First-principles data

| Formula | Symmetry | System | Functional | Remark | Result | experiment |
|---|---|---|---|---|---|---|
| VTi2SiC4 | P3m1 | - | GFN1-xTB (tight binding) | - | lowest optical phonon at the zone centre (negative if imaginary) 75.42 cm⁻¹ | - |
| Ga4As2BiP | I-4, tetragonal | (110)-plane biaxial strain: +1.6% | HSE06 | - | calculated smallest direct gap 0.410 eV | - |
| MgBeSbH | P3m1, trigonal | - | HSE06 | - | volume 15 Å³ per atom | - |
| Zr2C | P4_2/mnm, tetragonal | - | HSE06 | - | density of states within about 0.2 eV of the Fermi level 0.501 states/eV per atom | - |
| MgNi2In | P6_3/mmc, hexagonal | - | PBEsol | - | formation energy -0.2 eV per atom | - |
| CaZnGa2 | Cmcm, orthorhombic | - | r2SCAN | - | resistivity at 300 K 29 μΩ cm | - |
| Cs2KZrOH5 | I4mm, tetragonal | - | evGW0@PBEsol | - | calculated smallest direct gap 5.263 eV | - |
| Nb6IrPt | Pm-3, cubic | - | PET-OMAD-S (machine-learned potential) | - | formation energy -0.4 eV per atom | - |
| NaLiLaScTe4 | P2/m, monoclinic | - | PBEsol | doubtful | mean electronic relative permittivity 9.156; long-wavelength refractive index (mean over directions) 3.026 | - |
| Zr3Ga | Pm-3n, cubic | fixed Ti3Ga cell | r2SCAN | - | resistivity at 300 K 47 μΩ cm | - |
| FeSi | Pm-3m | +2% biaxial strain in the (110) plane | TM | doubtful: the average over energy may be far from the value at the Fermi level itself, and can even change the other way | density of states within about 0.2 eV of the Fermi level 0.331 states/eV per atom | - |
| Mo2SnN | P6_3/mmc, hexagonal | - | PBEsol+DMFT | - | largest lasting moment of a d shell in the paramagnet 0.142 μB; largest instantaneous moment of a d shell 1.758 μB; mass enhancement of the quasiparticles 1.133 | - |
| CsRbLiInH6 | P3m1, trigonal | - | r2SCAN | - | mean electron effective mass 0.45 electron masses | - |
| Ac4SeS3Te2 | Cm, monoclinic | - | PBEsol | - | longitudinal speed of sound in a polycrystal 3.462 km/s; transverse speed of sound in a polycrystal 1.790 km/s; elastic Debye temperature 186.6 K | - |
| NiAs-type AlAs | P63/mmc | - | PET-OMAD-S (machine-learned potential) | - | formation energy -0.3 eV per atom | AlAs (F-43m): formation enthalpy = -116.3 kJ/mol (298.15 K) |
| ZnNb2B6 | P6/mmm, hexagonal | - | BEEF-vdW | without LO-TO splitting | highest zone-center phonon frequency 856 cm⁻¹ | - |